hydroxylated (101) face of α-cristobalite SiO2 with 4.9 OH nm⁻² present as single silanols, band of the O-H stretch of OH bonded to Zr (the 2nd highest in wavenumber of 3 such; one mode per cell) at the reacting site before the step Zr-O-H* + Hf(NMe2)4 → Zr-O-Hf(NMe2)3* + HNMe2 (earlier: ZrCl4 binds at O-H and loses Cl as HCl, then H2O replaces the grafted group's Cl with OH, releasing HCl (three times)), simulation cell of 1.6 nm² by r²SCAN+rVV10 (remark: not checked against measurements) → infrared intensity (per cell, field normal to the surface) 0.3 km/mol
clean Si(111)-(2×2) adatom surface, band of the Si-Si stretch of SiH3 bonded to Si (mixed with the motion of the slab's own bonds; one mode per cell) at the reacting site after the step SiH4(g) → SiH3* + H* (at an adatom and the nearest rest atom (bare Si and bare Si)), simulation cell of 1.5 nm² by r²SCAN+rVV10 (remark: not checked against measurements; the product may have lower forms) → infrared intensity (per cell, field normal to the surface) 0.0 km/mol
β-Si3N4(0001) functionalized with NH2 at 6.0/nm² and NH at 6.0/nm², band of the bend of CH bonded to two C and Ru (mixed with the C-C stretch of CH bonded to two C and Ru; the highest in wavenumber of 7 such; 2 modes per cell) at the reacting site after the step Ru(chd)(CO)3 → Ru(chd)(CO)2* + CO (chd = 1,3-cyclohexadiene), simulation cell of 1.5 nm² by rev-vdW-DF2 (remark: not checked against measurements; the product may have lower forms) → infrared intensity (per cell, field normal to the surface) 0.0 km/mol